We ran r²SCAN+U on Li3Fe2O5 (space group P1, no. 1) and found that its largest atomic moment is 3.92 μB, its magnetisation is 0.00 T and its lead of parallel spins over the best other order is -59 meV per magnetic atom.
When B3O4F (space group Cmc21, no. 36) is calculated with evGW0 from r²SCAN, the least direct gap by evGW0 is 11.99 eV.
We ran PBE on V6GaSn (space group Pm-3, no. 200) and found that its density is 7.06 g/cm³, its energy above competing phases is 19 meV/atom, its cohesive energy is 4.86 eV/atom and its states at Fermi level is 1.58 per eV per atom.
When BeMnO3 (space group R-3c, no. 167) is calculated with r²SCAN+U, the largest atomic moment is 2.55 μB, the magnetisation is 0.00 T and the lead of parallel spins over the best other order is -29 meV per magnetic atom.
When lithium iron dioxide (space group Pbcn, no. 60) is calculated with r²SCAN+U, the volume is 9 Å³/atom.
We ran r2SCAN on MoRhGeAs (space group P21/m, no. 11) and found that its magnetic moment is 0.0 μB/atom.
When K4Ca2Sb2Te (space group I4/mmm, no. 139) (start: HSE06) is calculated with GW (G₀W₀@HSE06), the theoretical band gap is 2.8 eV.
We ran PBE on CaSc3ZrSi5 (space group P21/m, no. 11) and found that its magnetic moment is 0.0 μB/atom.